Simulation summary

According to r2SCAN+rVV10, Ir(001) on VN(001) (rock salt structure) has a separation work of 3.23 J m-2, an effective work of adhesion min(W_sep, 2γ_metal) of 3.23 J m-2, a contact angle of 95 deg and a film–substrate separation of 1.88 Å.
According to r2SCAN+rVV10, Au(111) on NbN(001) (rock salt structure) has a separation work of 1.96 J m-2, an effective work of adhesion min(W_sep, 2γ_metal) of 1.96 J m-2 and a film–substrate separation of 2.59 Å.